We ran r2SCAN on Ta at the Σ5 (310)[001] symmetric tilt grain boundary in bcc Mo (one solute atom per 0.78 nm²) (remark: only its sign was checked against measurements) and found that its Rice-Wang ΔW_sep per solute, most favorable free-surface site on either side of the fracture (< 0 embrittling) is -0.02 eV and its ΔW_sep (solute at its lowest-energy fracture-surface site) is 0.00 J/m2. We ran r2SCAN on Si solute at the Σ3 (112)[11̄0] STGB in fcc Cu (one solute per 0.63 nm² of boundary area) (remark: only its sign was checked against measurements) and found that its Rice-Wang ΔW_sep per solute, most favorable free-surface site on either side of the fracture (< 0 embrittling) is -0.26 eV and its ΔW_sep (solute at its lowest-energy fracture-surface site) is -0.07 J/m2.